Pt3Cu2IrMo2 (Pmm2) was studied in PET-OMat-S (machine-learned potential), where its shear modulus (Hill average) equals 79.64 GPa, its Young's modulus (Hill average) equals 214.3 GPa, its Poisson's ratio (Hill average) equals 0.345, its longitudinal speed of sound in a polycrystal equals 4.652 km/s, its transverse speed of sound in a polycrystal equals 2.260 km/s and its elastic Debye temperature equals 309.4 K.
Ta3Pb4NaO12 (Im-3m) was studied in MACE-MPA-0 (machine-learned potential), where its shear modulus (Hill average) equals 64.33 GPa, its Young's modulus (Hill average) equals 166.5 GPa, its elastic constant C11 equals 236.7 GPa, its elastic constant C12 equals 83.91 GPa, its elastic constant C44 equals 57.34 GPa and its Poisson's ratio (Hill average) equals 0.294.
Fe8V3Mg (R3m) was studied in MACE-MPA-0 (machine-learned potential), where its shear modulus (Hill average) equals 72.88 GPa, its Young's modulus (Hill average) equals 188.1 GPa, its elastic constant C11 equals 256.2 GPa, its elastic constant C12 equals 102.4 GPa, its elastic constant C13 equals 93.25 GPa and its elastic constant C33 equals 256.0 GPa.
GaCdCo2Ir2Ti2 (P-4m2) was studied in PET-OMat-S (machine-learned potential), where its shear modulus (Hill average) equals 54.48 GPa, its Young's modulus (Hill average) equals 149.1 GPa, its elastic constant C11 equals 276.8 GPa, its elastic constant C12 equals 103.0 GPa, its elastic constant C13 equals 181.4 GPa and its elastic constant C33 equals 212.8 GPa.
Within PET-MAD-S 1.6 (machine-learned potential), MgIn2SnN4 (Pmm2) is found to have a shear modulus (Hill average) of 63.03 GPa, a Young's modulus (Hill average) of 164.8 GPa, a Poisson's ratio (Hill average) of 0.307, a longitudinal speed of sound in a polycrystal of 5.991 km/s, a transverse speed of sound in a polycrystal of 3.159 km/s and an elastic Debye temperature of 435.4 K.
Y2Ba2Si2O (I4/mmm) was studied in MACE-MPA-0+D3(BJ) (machine-learned potential), where its shear modulus (Hill average) equals 35.84 GPa, its Young's modulus (Hill average) equals 89.22 GPa, its elastic constant C11 equals 119.4 GPa, its elastic constant C12 equals 44.14 GPa, its elastic constant C13 equals 27.67 GPa and its elastic constant C33 equals 93.40 GPa.
Within MACE-MPA-0 (machine-learned potential), Cu8RuCoPt4 (P2/m) is found to have a shear modulus (Hill average) of 69.62 GPa, a Young's modulus (Hill average) of 185.3 GPa, a Poisson's ratio (Hill average) of 0.331, a longitudinal speed of sound in a polycrystal of 4.627 km/s, a transverse speed of sound in a polycrystal of 2.325 km/s and an elastic Debye temperature of 327.3 K.
Within PET-MAD-S 1.6 (machine-learned potential), MgPd5Cu2 (I4/mmm) is found to have a shear modulus (Hill average) of 44.74 GPa, a Young's modulus (Hill average) of 121.4 GPa, an elastic constant C11 of 191.6 GPa, an elastic constant C12 of 96.04 GPa, an elastic constant C13 of 134.3 GPa and an elastic constant C33 of 158.9 GPa.
Within MEAM (force field), Co2Fe2Mn3 (R3m) is found to have a shear modulus (Hill average) of 54.14 GPa, a Young's modulus (Hill average) of 146.7 GPa, an elastic constant C11 of 256.5 GPa, an elastic constant C12 of 128.6 GPa, an elastic constant C13 of 118.0 GPa and an elastic constant C33 of 274.0 GPa.
Within SevenNet-l3i5 (machine-learned potential), Cu2ScLaO4 (P-3m1) is found to have a shear modulus (Hill average) of 23.78 GPa, a Young's modulus (Hill average) of 66.32 GPa, an elastic constant C11 of 127.1 GPa, an elastic constant C12 of 65.99 GPa, an elastic constant C13 of 88.82 GPa and an elastic constant C33 of 274.4 GPa.
Al3InBP5 (R3m) was studied in GFN1-xTB (tight binding), where its shear modulus (Hill average) equals 32.04 GPa, its Young's modulus (Hill average) equals 84.82 GPa, its elastic constant C11 equals 118.1 GPa, its elastic constant C12 equals 63.49 GPa, its elastic constant C13 equals 49.79 GPa and its elastic constant C33 equals 162.1 GPa.
Within PBEsol, ZrBaSe3 (I4/mcm) (remark: doubtful: two programs disagree under PBEsol) is found to have a shear modulus (Hill average) of 28.43 GPa, a Young's modulus (Hill average) of 74.22 GPa, an elastic constant C44 of 19.80 GPa, a Poisson's ratio (Hill average) of 0.305, a longitudinal speed of sound in a polycrystal of 4.242 km/s and a transverse speed of sound in a polycrystal of 2.245 km/s.
Within PET-OMat-S (machine-learned potential), RhPdMg4 (Cmmm) is found to have a shear modulus (Hill average) of 34.82 GPa, a Young's modulus (Hill average) of 87.78 GPa, a Poisson's ratio (Hill average) of 0.260, a longitudinal speed of sound in a polycrystal of 4.737 km/s, a transverse speed of sound in a polycrystal of 2.696 km/s and an elastic Debye temperature of 342.3 K.
Within PET-MAD-S 1.6 (machine-learned potential), BaAlCuS3 (Cmcm) is found to have a shear modulus (Hill average) of 36.53 GPa, a Young's modulus (Hill average) of 92.55 GPa, a Poisson's ratio (Hill average) of 0.267, a longitudinal speed of sound in a polycrystal of 5.070 km/s, a transverse speed of sound in a polycrystal of 2.859 km/s and an elastic Debye temperature of 348.4 K.
TiZnH6 (Fm-3m) was studied in PET-MAD-S 1.6 (machine-learned potential) (remark: doubtful: the cell is unstable against strain in DFT), where its shear modulus (Hill average) equals 27.22 GPa, its Young's modulus (Hill average) equals 69.79 GPa, its elastic constant C11 equals 110.4 GPa, its elastic constant C12 equals 24.86 GPa, its elastic constant C44 equals 19.95 GPa and its Poisson's ratio (Hill average) equals 0.282.
Within SevenNet-l3i5 (machine-learned potential), CuHfZr (P4/nmm) is found to have a shear modulus (Hill average) of 34.59 GPa, a Young's modulus (Hill average) of 93.52 GPa, an elastic constant C11 of 151.0 GPa, an elastic constant C12 of 77.20 GPa, an elastic constant C13 of 90.24 GPa and an elastic constant C33 of 130.3 GPa.